Simulation summary

Compound & Space group & System & Functional & Remark & Result \\
\hline
lithium tin phosphide (LiSnP) & No. 156 & - & vdW-DF-C09 & - & bulk modulus 29 GPa \\
2H-stannic sulfide & No. 164 & +0.8% isotropic strain within the (10$\bar{1}$0) plane & CHGNet 0.3.0+D3(BJ) (machine-learned potential) & - & lowest optical phonon at the zone centre (negative if imaginary) 145.8 cm⁻¹ \\
manganese(II) niobate & No. 12 & - & HSE & without LO-TO splitting & top optical phonon 880 cm-1 \\
Y-Sc-Cu-Ni compound YScCuNi & No. 216 & - & SevenNet-l3i5 (machine-learned potential) & - & shear modulus (Hill average) 21.94 GPa; Young's modulus (Hill average) 61.09 GPa; elastic constant C11 143.0 GPa; elastic constant C12 70.46 GPa; elastic constant C44 15.47 GPa; Poisson's ratio (Hill average) 0.392 \\
InSeO3F & P21/m & - & r²SCAN & - & hole mass (harmonic mean over directions) 1.522 m_e \\
zinc rhodium nickel carbide (ZnRh$_{2}$NiC) & No. 123 & - & r²SCAN & - & calculated band gap 0.00 eV \\
tantalum niobium molybdenum carbide (TaNbMo$_{2}$C$_{2}$) & No. 156 & - & PBEsol+DMFT & - & largest lasting moment of a d shell in the paramagnet 0.047 μB; largest instantaneous moment of a d shell 1.749 μB; mass enhancement of the quasiparticles 1.074 \\
CsPdO$_{6}$Cl & No. 149 & - & DD-RSH-CAM & - & calculated band gap 4.88 eV \\
InGa$_{5}$P$_{5}$Sb & No. 156 & -1.2% isotropic strain within the (0001) plane & GFN1-xTB (tight binding) & - & volume 23.3 Å³/atom \\
lanthanum silver carbide (La$_{2}$AgC) & No. 166 & same cell size and shape as Y$_{2}$AgC & r²SCAN & - & density of states within about 0.2 eV of the Fermi level 0.698 states/eV per atom; mean Fermi velocity 3.100 10⁵ m/s; Drude plasma energy (mean over directions) 3.379 eV; Drude plasma energy (in the basal plane) 3.870 eV; Drude plasma energy (along c) 2.073 eV; resistivity times mean free path, ρλ (mean over directions) 16.78 10⁻¹⁶ Ω m² \\
Ti$_{2}$SiN & No. 166 & - & PET-OMAD-S (machine-learned potential) & without LO-TO splitting & top optical phonon 606 cm-1 \\
Ga2AlSb3 & I-4m2 & +3.6% uniaxial strain along [100], other dimensions held & GGA-PBEsol & - & energy relative to the unstrained cell 10.43 meV/atom; uniaxial stress, positive in tension 3.187 GPa \\